RhCl(CO)2 adsorbate on the RhAl(110) slab with mixed Al–Rh termination and a pre-existing Al adlayer of 15.8 atoms/nm², lateral cell area: 1.01 nm² by rev-vdW-DF2 (remark: the surface itself rearranges; a bond is so stretched that an adsorbate may be little more than its pieces; an adsorbed state may be short-lived; it may split as it lands) -> smallest bond length between Rh of the adsorbate and Al of the surface 2.46 Å, smallest bond length between Cl of the adsorbate and Al of the surface 2.18 Å, d_max(Rh-C) within the adsorbate 1.94 Å, C–O bond length in the adsorbate 1.15 Å